DFT results

| Crystal | Symmetry | Theory | Remark | Effective mass of electrons [m_e] |
|---|---|---|---|---|
| In6P4AsSb | P3m1 | HISS | - | 0.08 |
| Cl6 Mg1 Rb1 Sb1 | P312 | r2SCAN | - | 1.44 |
| At6 H3 La1 Sc2 | Cm | LDA | doubtful | 0.95 |
| Cd2Mg3ZnS6 | Cm | r2SCAN | - | 0.22 |
| MgTl2O2 | R-3m | rev-vdW-DF2 | - | 0.35 |
| C8 Pb1 Si7 | P-4m2 | r2SCAN | - | 0.33 |
| RbK2LuBr6 | R3 | r2SCAN | - | 0.39 |
| Be1 K2 P2 Rb2 | R3m | r2SCAN | - | 0.32 |
| Cd2 Ge1 Te4 | I-4 | PBEsol | - | 0.07 |
| Al2 B2 Ga1 N5 | Imm2 | LDA | - | 0.42 |
| Al2 In1 N4 Sc1 | P-4m2 | r2SCAN | - | 0.29 |
| Cl1 F6 Na1 | R-3 | PBEsol+D3(BJ) | doubtful | 1.98 |